r2SCAN predicts that Mg2Pd9Sb (P4/mmm) (remark: metallic, and in good metals electrons carry most of the heat) has a Pugh's ductility index (B/G) of 3.53, a longitudinal elastic wave velocity (vl) of 4.53 km s⁻¹, a transverse elastic wave velocity vt of 2.05 km s⁻¹, an average sound velocity of 2.32 km s⁻¹, a ΘD of 276 K and a minimal lattice thermal conductivity (k_min) of 0.77 W/(m K).
r2SCAN gives tetragonal Zr2Co2Pt (#127) a DOS at EF of 0.64 per eV per atom.
r2SCAN gives rhombohedral Ce5Ru3Al2 (#146) an Al 3p PDOS per atom integrated over occupied states of 1.9 and a DOS-weighted average of E − EF over occupied Al 3p states of -2.24 eV.
r2SCAN gives tetragonal Ni4FeS4 (#121) a Fermi-level DOS projected onto Ni 3d orbitals (per eV per Ni atom) of 0.88, a Fermi-level DOS projected onto Fe 3d orbitals (per eV per Fe atom) of 0.23 and a Fermi-level DOS projected onto S 3p orbitals (per eV per S atom) of 0.34.
r2SCAN predicts that monoclinic Ba2Ag5BiS6 (#12) has a computed band-gap energy of 1.51 eV.
r2SCAN predicts that orthorhombic Ho2Si2O7 (#62) has an energy separation between the two highest valence bands of 0.00 eV.
r2SCAN predicts that RbClF2 (P63/mmc) has a volume per atom of 25.9 A^3/atom.
r2SCAN predicts that SmPtGe (Pnma) has an ε2^inter(3 eV) of 11 and an ε2^inter(5 eV) of 11.